Simulation summary

orthorhombic (Pca2_1) Hf₀.₅Zr₀.₅O₂(001) ferroelectric capacitor with Ti-terminated TiN(111) electrodes at zero bias, 8 cation planes thick, ordered alloy, rock-salt TiN strained to fit the film, abrupt single-domain model, polarization counted from cubic fluorite, polarized from bottom to top, with one O vacancy in the outermost layer at the top interface, one per 79 Å², neutral cell, planes counted from the interface that the polarization points away from by r2SCAN+rVV10 (remark: not checked against measurements; the film became distorted at an interface) -> average cation Bader charge in cation layer 1 2.19 e, average cation Bader charge in cation layer 2 2.67 e, average cation Bader charge in cation layer 3 2.67 e, average cation Bader charge in cation layer 4 2.67 e, average cation Bader charge in cation layer 5 2.67 e, average cation Bader charge in cation layer 6 2.63 e
gas-phase reaction e + ZnCl(O₂CH) → Zn(O₂CH) + Cl⁺ + 2e by B2GP-PLYP-D3(BJ)//ωB97X-D3(BJ) (remark: not checked against measurements) -> thermochemical threshold E_th(0 K) 17.21 eV